Calculated properties

crystal & space group & case & functional & remark & result \\
\hline
GdSn3 & P4/mmm, #123 & Y replacing Gd (Y_Gd), 1 out of 8 & GGA-PBEsol & - & electronic DOS in a window of about ±0.4 eV centered on the Fermi energy 0.803 states/eV per atom; spin polarization P close to the Fermi level -6.41 %; total magnetization of the cell 6.827 Bohr magnetons; largest local spin magnetic moment μ_spin 6.959 Bohr magnetons \\
SrAgZn2In & C2 & Li substituting for Ag, 1 in 5 & HSE06 hybrid DFT & - & electronic DOS in a window of about ±0.4 eV centered on the Fermi energy 0.441 states/eV per atom \\
Ti3Rh4Au & R-3m, #166 & neutral Au-on-Rh antisite (Au_Rh) (11-fold site), 32 atoms per supercell & r2SCAN meta-GGA & - & electronic DOS in a window of about ±0.4 eV centered on the Fermi energy 0.735 states/eV per atom \\
Hf2ZrCrN4 & Pmmm, #47 & - & GGA-PBEsol & - & electronic DOS in a window of about ±0.4 eV centered on the Fermi energy 0.376 states/eV per atom; spin polarization P close to the Fermi level 7.82 %; isotropic shear modulus μ (Hill approximation) 156.2 GPa; Hill-averaged Young's modulus 391.6 GPa; largest local spin magnetic moment μ_spin 2.279 Bohr magnetons; Hill-averaged Poisson ratio 0.254 \\
Ti6CN2 & P4_2/mnm, #136 & P replacing N (P_N), 1 out of 8 & r2SCAN meta-GGA & - & electronic DOS in a window of about ±0.4 eV centered on the Fermi energy 0.514 states/eV per atom \\
Ca2Pd2Si & Fdd2, #43 & neutral Si-on-Pd antisite (Si_Pd), 30 atoms per supercell & HSE12s & - & electronic DOS in a window of about ±0.4 eV centered on the Fermi energy 0.277 states/eV per atom \\
hexagonal Pd2Ge & P-62m & Pb substituting for Pd (11-fold site), 5.56% Pb & TM & - & electronic DOS in a window of about ±0.4 eV centered on the Fermi energy 0.262 states/eV per atom \\
CaMgZn2Al2 & P-3m1, #164 & neutral Ca-on-Mg antisite (Ca_Mg), 36 atoms per supercell & r2SCAN meta-GGA & - & electronic DOS in a window of about ±0.4 eV centered on the Fermi energy 0.355 states/eV per atom \\
Ga13N2 & R-3m & - & r2SCAN+SOC & - & electronic DOS in a window of about ±0.4 eV centered on the Fermi energy 0.175 states/eV per atom \\
NiCuAl4 & P-3m1 & neutral Cu vacancy, 24-atom cell & GGA-PBEsol & - & electronic DOS in a window of about ±0.4 eV centered on the Fermi energy 0.406 states/eV per atom \\
BaLaPt8B2 & P6/mmm & - & r2SCAN+SOC & - & electronic DOS in a window of about ±0.4 eV centered on the Fermi energy 0.422 states/eV per atom \\
TiFe4Au & F-43m, #216 & W replacing Ti (W_Ti), 1 out of 4 & WC & doubtful & electronic DOS in a window of about ±0.4 eV centered on the Fermi energy 0.922 states/eV per atom; spin polarization P close to the Fermi level -26.71 %; total magnetization of the cell 27.16 Bohr magnetons; largest local spin magnetic moment μ_spin 2.005 Bohr magnetons \\